Co diffusion along the coincidence interface of Cu(111) with two sheets of graphene, matched at 12:13 surface cells, rotated by 16.1°, graphene strained by -1.5% and -1.5% | RPBE+D4 (remark: the same calculation in r2SCAN missed its lab check; an idealized interface; its electronic state is unsure; its dispersion energy is unsure) | relative energy of the Co interstitial or interstitialcy, referenced to the most stable Co state there: 1.19 eV